First-principles data

amorphous InGaZnO4, Ga atom (bonded to 4 O; 3.54 Å from the defect) at an O vacancy holding two H (charge +2; as one H on metal and a hydroxyl; the missing O was bonded to 2 Ga and 1 Zn; nearest metals Ga at 1.8 Å, Ga at 1.9 Å, Zn at 2.5 Å, Zn at 3.9 Å and Ga at 3.9 Å) / DFT-r2SCAN (remark: not checked against measurements; a learned potential made the glass; without the cell's charged background, about 0.2 eV higher per unit of positive charge; with the core hole its sign may differ) / initial-state chemical shift of the Ga 1s binding energy from its mean in the defect-free film 0.02 eV / initial-state ΔBE(Ga 1s) vs. the same atom without the defect 0.04 eV